First-principles data

At the ωB97X-D3(BJ) level, the reactant complex of the gas-phase reaction Hf(CH3O)3Cp + cyclo[OSiH2OSiH2OSiH2] → Hf(OSiH2OSiH2OSiH2OCH3)(CH3O)2Cp (singlet; second reactant: a molecular model of a siloxane ring of three Si; surface modeled: silica) shows a separation of the silicon and oxygen atoms between which the reaction forms a bond of 2.11 Å and a Si-O Mayer bond order (bond formed by the reaction) of 0.33.
According to r²SCAN-D4//ωB97X-D3(BJ), gaseous IrOI2⁺ (singlet, cation of: diiodooxoiridium) (remark: a ground state's spin is unsure) has a S–T gap E$_{triplet}$ − E$_{singlet}$ (without ZPVE) of 0.04 eV.
According to r²SCAN-D4//ωB97X-D3(BJ), the gas-phase dissociation Rh(hfac) → Rh + hfac (hfac: hexafluoroacetylacetonato) (remark: not checked against measurements; a ground state's spin is unsure; an atom's spin-orbit lowering may be too small) has a bond strength (BDE, 0 K) of 3.77 eV.
At the BEEF-vdW on rev-vdW-DF2 geometries level, an ordered monolayer of the thiol C4H10S (R-SH → RS* + ½ H2, R = butyl) on bare Ru(0001) (5.29 molecules per nm², 1 per cell) (remark: this kind of calculation missed its lab check; such changes were mostly too negative) shows a work function shift relative to the uncoated surface of -2.26 eV.
According to r²SCAN+rVV10, the (100) 180° domain wall in orthorhombic Pca21 ZrO$_2$ (with the tetragonal pattern kept and the polar layers in register, at +1% biaxial strain across the polar axis) (remark: not checked against measurements) has a calculated band-gap energy (of a single domain, on the supercell's k-mesh) of 4.40 eV, a calculated band-gap energy (with the walls, on the supercell's k-mesh) of 4.36 eV, a ΔE$_v$ (relative to single domain) of 0.00 eV and a ΔE$_{CBM}$ (vs. single domain) of -0.04 eV.
According to ωB97M-V/C-PCM//B3LYP-D4, Si-Sn bond oxidation in SiGeSn (modeled as a Si(OH)$_3$-SnH$_3$ cluster) by peracetic acid (PAA) in aqueous solution (3 further explicit waters, etchant at 1 mol/L, multistep oxidation) (remark: this method missed its lab check; the change with temperature is unreliable) has a per-bond log10 TST rate (rate in s⁻¹) for 1 M etchant at T = 80 °C of 0.4.
According to r²SCAN+rVV10 on r²SCAN geometries, K_i in amorphous TiSi$_2$O$_6$ (charge +1, mean over cells) (remark: not checked against measurements; a learned potential made the glass) has a migration energy barrier to a distance of 10 Å, referenced to the lowest site of 1.33 eV.
According to r²SCAN+rVV10, the reaction SiHCl3 → SiHCl2* + Cl* (opening one of the surface's Si-O bonds) on dried a-SiO$_2$ substrate with strained Si exposed at the surface and free OH at 1.4 groups/nm² (1.45 nm² cell) (remark: one patch of a glass that a learned potential made; the slab has a lower form) has a d$_{TS}$(Si–O) of the bond formed in the reaction of 2.23 Å, a d$_{TS}$(Cl–Si) of the bond formed in the reaction of 2.32 Å, a d$_{TS}$(Si–Cl) of the bond cleaved in the reaction of 2.16 Å, a d$_{TS}$(O–Si) of the bond cleaved in the reaction of 1.79 Å, a lower bound on ν$_{imag}$ of the transition state of 91 cm-1 and a ZPE contribution to the energy of the transition state measured from the separated reactants of 0.01 eV.
At the B2GP-PLYP-D3(BJ)//ωB97X-D3(BJ) level, the gas-phase dissociative electron attachment e⁻ + HC3N → NCC⁻ + CH (parent molecule: cyanoacetylene) (remark: not checked against measurements) shows a reaction threshold energy from thermochemistry at 0 K of 6.60 eV.
At the optB88-vdW//rev-vdW-DF2 level, the reaction H2O* → OH* + H* on Co/Si-terminated CoSi2(110) (remark: the same calculation in rev-vdW-DF2 missed its lab check) shows a forward activation barrier from the adsorbed reactant of 0.62 eV and a TS energy vs. gas-phase reactant of 0.09 eV.
According to r²SCAN+rVV10, one Mo atom adsorbed on 4% biaxially tensile-strained free-standing pristine monolayer 1H-WSe$_2$ (where it lands, in a periodic sheet of 81 atoms) (remark: the spin state depends on the k-mesh) has a highest occupied molecular orbital (HOMO) energy with respect to the vacuum on the atom's side of the sheet of -4.13 eV and an ε$_{LUMO}$ relative to E$_{vac}$ on the atom's side of -3.98 eV.
According to RPBE//rev-vdW-DF2, δ-Ni$_2$Si(100) (axes b < a < c), Ni-terminated: cyclo[CH(SiH$_3$)CHCHCHCH]* → cyclo[CH(SiH$_2$)CHCHCHCH]* + H* (remark: not checked against measurements) has a ΔE$_r$ (each adsorbed species calculated separately) of -0.12 eV.
According to HSE06 + Boltzmann transport with a constant mean free path, Zr2CuGe4 (Cmcm) (r2SCAN structure, axes c < a < b) (remark: the same calculation in r2SCAN missed its lab check; so anisotropic that a polycrystal's value can lie far from the mean) has a Hall carrier density at 295 K from the absolute value of the average Hall coefficient of 0.736 ×10²² cm⁻³ and a ratio of Hall mobility to mean free path (in nm) at 295 K of 3.67 cm² V⁻¹ s⁻¹.
At the r²SCAN+rVV10 level, the previously bare (111) facet of bixbyite-phase In$_2$O$_3$ on which O atoms at an areal density of 3.4 nm⁻² have each been replaced with 2 F (1.78 nm² cell) (remark: a rebuilt layer, which a real surface needn't reach) shows a vacuum potential energy step change from the unmodified surface, relative to the deep-slab potential of 0.61 eV.
At the r²SCAN level, a Zn atom (neighbours O at 1.87, 1.89 and 1.90 Å; nearest metal Zn at 2.70 Å; 2.41 Å from the defect) at an O vacancy (charge +2; the missing O was bonded to 1 In, 1 Ga and 2 Zn; nearest metals Zn at 2.4 Å, In at 2.4 Å, Zn at 2.6 Å, Ga at 2.8 Å and Ga at 3.6 Å) in amorphous multicomponent oxide with In, Ga and Zn cations in a mole ratio of 1:1:2 (remark: such values missed their lab check; a learned potential made the glass; includes a lasting rearrangement of the glass) shows a ⁶⁷Zn quadrupolar coupling constant C_Q of 52.2 MHz and an electric field gradient asymmetry parameter of 0.26.
At the rev-vdW-DF2 level, the band of the symmetric Si-H stretch of SiH3 bonded to Si (one mode per cell) at the reacting site after the step SiH4(g) → SiH3* + H* (at two neighbouring top atoms (bare Si and bare Si)) on H/Si(111) (H-capped everywhere but the reacting site) (1.2 nm² cell) (remark: the product may have lower forms) shows a d$_{avg}$ of the bonds involved in the stretching mode of 1.497 Å.
According to a collision-limit estimate on ωB97M-V//PBE0-D3(BJ), the gas-phase reaction GaMe2(OEt) → GaMe2 + OEt (remark: not checked against measurements) has a common logarithm of an upper bound on the high-pressure-limit rate constant in s⁻¹ at 200 °C of -23.8, a common logarithm of an upper bound on the high-pressure-limit rate constant in s⁻¹ at 300 °C of -16.3 and a common logarithm of an upper bound on the high-pressure-limit rate constant in s⁻¹ at 400 °C of -10.9.
At the ωB97M-V//ωB97X-D3(BJ) level, the gas-phase dissociative electron attachment e⁻ + EtPO3H2 → CH3CH2PO2OH⁻ + H (parent molecule: ethylphosphonic acid) (remark: not checked against measurements) shows a reaction threshold energy from thermochemistry at 0 K of 0.86 eV.
At the HSE level, a Ti interstitial defect (Ti$_\text{i}$) in t-HfO$_2$ shows a minimum Ti–O interatomic distance in charge state +4 of 1.89 Å, a minimum Ti–O interatomic distance in charge state +3 of 1.91 Å, a minimum Ti–O interatomic distance in charge state +2 of 2.10 Å, a minimum Ti–O interatomic distance in charge state +1 of 2.15 Å and a minimum Ti–O interatomic distance in charge state 0 of 2.16 Å.
According to rev-vdW-DF2//r²SCAN+rVV10, the etch step (*N)2SiF2 + HF(g) + NH3(g) → (*N)SiF3 + *NH + NH3(g) (HF breaking the Si-N back bond, with NH3 as the proton's relay; once the site has reacted with 1 HF; the site also has a dative bond to *NH2) on (0001) face of beta-Si$_3$N$_4$ carrying 6.0 OH and 6.0 NH groups per square nanometer (1.50 nm² cell) (remark: r2SCAN+rVV10 missed its lab check on barriers; a higher saddle may lie on the way; a lower path may exist; the saddle covers only a later part of the step; the saddle covers only part of the step; the surface is metastable, as it has a lower form) has a reverse barrier from the adsorbed products of 1.25 eV.
At the PBE0-D3(BJ)//ωB97X-D3(BJ) level, the gas-phase dissociative electron attachment e⁻ + FeBr2(CO)2 → FeBr(CO)2 + Br⁻ (remark: not checked against measurements; a ground state's spin is unsure) shows a reaction threshold energy from thermochemistry at 0 K of -0.55 eV.
At the DD-RSH-CAM level, substitutional As on the O site (As$_\text{O}$) in C-type Sc$_2$O$_3$ (remark: a further charge may be stable; this method missed its lab check) shows a highest thermodynamically stable charge state of 5 e and a q$_{min}$ (lowest stable charge state) of -1 e.
At the ωB97M-V/SMD//B3LYP-D4 with no outer waters level, Al(C$_6$H$_6$O$_7$)(H$_2$O)$_3$⁺ (aq) (octahedral, singlet, ligand bound by 1 alcohol OH and 2 carboxyl O, protonated at carboxyl O and coordinated alcohol O; ligand, in any protonation state: citrate) shows a smallest Al–O_carboxyl WBI of 0.42, a highest Al–O(carboxyl) Wiberg bond order of 0.45, a Wiberg bond order from Al to the ligand's alcohol OH of 0.33, a minimum Al–water Wiberg bond order of 0.35 and a maximum Al–OH₂ Wiberg bond index of 0.37.
At the harmonic transition-state theory on r²SCAN+rVV10//rev-vdW-DF2 level, the decomposition of C$_2$H$_2$* into 2 CH* over the Ru/Si-terminated (110) surface of RuSi in the CsCl structure (remark: the same calculation in rev-vdW-DF2 missed its lab check on barriers) shows a base-10 logarithm of the forward reaction rate constant in s⁻¹ at 200 °C of 0.2, a base-10 logarithm of the forward reaction rate constant in s⁻¹ at 300 °C of 2.5, a base-10 logarithm of the forward reaction rate constant in s⁻¹ at 400 °C of 4.1, a lg(k$_{rev}$/s⁻¹) at 300 °C, site-normalised, unit coverages of 6.5 and a log10 γ at 300 °C, γ = reaction probability per gas-surface collision of 0.0.
At the harmonic transition-state theory on optB88-vdW//rev-vdW-DF2 level, *SiH$_3$CH$_3$ → *CH$_3$ + *SiH$_3$ on the Si-terminated (10$\bar{1}$2) facet of TaSi$_2$ (remark: the same calculation in rev-vdW-DF2 missed its lab check on barriers; only an estimate, as no saddle converged; a reactant or product has no intact minimum; further bonds break past the saddle) shows a lg(k$_{rev}$/s⁻¹) at 300 °C, site-normalised, unit coverages of -0.4.
According to r²SCAN-D4//ωB97X-D3(BJ), the gas-phase dissociative ionization e⁻ + Si(nPr)(OMe) → Si(nPr) + OCH3⁺ (rearranged) + 2 e⁻ (remark: not checked against measurements) has a reaction threshold energy from thermochemistry at 0 K of 11.87 eV.
At the LAK level, Pd$_6$LuNaO$_8$ (Pm$\bar{3}$) (r2SCAN structure) (remark: it has a gap, or nearly one, in some functional, so may be no metal) shows a specific Sharvin conductance, (001) plane of 0.0652 ×10¹⁵ S/m², a specific Sharvin conductance, (110) plane of 0.0696 ×10¹⁵ S/m² and a specific Sharvin conductance, (111) plane of 0.0698 ×10¹⁵ S/m².
According to rev-vdW-DF2//r²SCAN+rVV10, the reaction Te (adatom) + Si (top layer) → Te (top layer) + Si (adatom) (an adatom's exchange into the top layer) on biaxially strained (+3.0%) clean Si(001)-(2×1) (2.51 nm² cell) (remark: not checked against measurements; a bare dimer is flat rather than buckled in some state; its electronic state is in doubt; on this stretched face a flat dimer may be lower) has an activation barrier from the start of the path of 1.19 eV, an energy barrier of the reverse step of 1.36 eV and an overall activation energy, largest rise from any state to a later one of 1.85 eV.
According to r²SCAN-D4/SMD//B3LYP-D4, the aqueous cleavage of the Si-F bond of Si(SiH3)3-F (a cluster model of silicon after a halogen's etch) by OH⁻ (4 further explicit waters, etchant at 1 mol/L, associative path) (remark: this method missed its lab check) has a G$_{rel}$ of the reactant complex (RC) at 25 °C, with the infinitely separated reactants set to zero of 16.1 kJ/mol, a Gibbs free energy of the intermediate (adduct) relative to the separated reactants at 25 °C of -18.0 kJ/mol, a G(TS2) − G(separated reactants) for the Si–F bond-breaking step at 25 °C of 1.7 kJ/mol and a relative Gibbs energy of the post-reaction complex (25 °C, separated reactants as zero) of -35.9 kJ/mol.
According to HSE06 (relaxed in HSE06), a peroxide defect (q = +2) formed by hole self-trapping in amorphous In-Zn oxide with In:Zn = 1:5 (on atoms within a few Å of an O site at the top of the valence band, originally bonded to Zn at 1.94 Å, Zn at 1.99 Å, Zn at 2.03 Å, Zn at 2.06 Å) (remark: a learned potential made the glass; not checked against measurements, and a related check on crystals missed; one site in one model; includes a lasting rearrangement of the glass) has a (2+/0) defect level below the bottom of the conduction band of 1.62 eV, a (2+/+) defect level below the bottom of the conduction band of 1.25 eV, a (2+/0) defect level above the top of the valence band of 0.59 eV and a (2+/+) defect level above the top of the valence band of 0.96 eV.
At the RPBE//rev-vdW-DF2 level, CH2CCH2 adsorbed on Mo/N-terminated β-Mo2N(001) (remark: the same calculation in rev-vdW-DF2 missed its lab check) shows an adsorption energy E$_{ads}$ (negative = bound) of -1.79 eV and a reaction energy of formation from gaseous CH$_4$ and gaseous H$_2$ of 3.05 eV.
According to r²SCAN, H on O's site in a stack of monoclinic HfO2(001) between TaC(001) electrodes (1.9 Å from the electrode's outer plane at interface 1, at a site bonded to 2 Hf + 1 Ta, 7.5×10¹³ per cm²) (remark: one site in one model; includes another atom's leaving its site; includes a wider rearrangement of the stack; only its sign was checked against measurements) has an electron barrier shift (positive for an increase in effective work function) of -0.01 eV.